Simulation summary

Crystal & Symmetry & Case & Functional & Ionization energy [eV] \\
\hline
LiBiF6 & R-3 & (10-14) surface, ending in half a plane of F over half a plane of F and LiBiF2, from the bulk band edges & HSE06 & 12.33 \\